Calculated properties

* moganite-type aluminum orthophosphate: the RPA on two polymorphs correction by the RPA to the energy above the start 0.0 meV per atom, energy above the start by the RPA 0.0 meV per atom, lowering by the RPA of the energy above the start 0.0 meV per atom